First-principles data

1. orthorhombic lithium iron aluminum oxide Li2FeAlO4 in Pmn2_1, neutral Li vacancy (VLi), supercell size: 32 atoms: WC net spin moment of the cell 19 μB, largest spin moment on one atom 3.756 μB
2. CoO8Cl2, Cl-site Se (SeCl) in a sheet, 1/6 substitution: PBEsol net spin moment of the cell 10 μB, largest spin moment on one atom 2.609 μB
3. rhombohedral lithium platinum oxide Li8PtO6 in R-3, O-site N (NO), N doping level: 16.7%: LDA+SOC (remark: doubtful: the moment doesn't fit the electron count, so bands are partly filled on this k-mesh) net spin moment of the cell 0.893 μB, largest spin moment on one atom 0.349 μB, largest orbital moment on one atom, in size 0.083 μB
4. Sr2PbO4-type Cd2SnO4, Sn-site Be (BeSn), 1/4 substitution: r2SCAN+D3(BJ) (remark: doubtful: the cell isn't fully relaxed) net spin moment of the cell 2 μB, largest spin moment on one atom 0.536 μB
5. SrCu2B2O6 in I4/mcm, Al substituting for B, 1 in 8: PBEsol (remark: not the ground state; doubtful: two programs disagree under PBEsol) net spin moment of the cell 8 μB
6. monoclinic zirconium sulfide ZrS3 in P2_1/m, Zr-site Rh (RhZr), 1/8 substitution: r2SCAN+rVV10 net spin moment of the cell 1 μB, largest spin moment on one atom 0.190 μB
7. SrV2P4O14 in P-1, As substituting for P (site 1 of 2), 1 in 8: PBEsol net spin moment of the cell 8 μB, largest spin moment on one atom 1.605 μB
8. Mg2PN3 in Cmc21, Sb substituting for Mg, 25% Sb: r²SCAN net spin moment of the cell 1 μB, largest spin moment on one atom 0.182 μB